Calculated properties

compound & space group & case & functional & upper cut-off frequency enclosing 50% of the integrated spectral thermal conductivity κ(ω) [cm^-1] & upper cut-off frequency enclosing 90% of the integrated spectral thermal conductivity κ(ω) [cm^-1] \\
\hline
NiFeO$_{3}$ & No. 146 & at 600 K & r2SCAN+U & 91 & 206 \\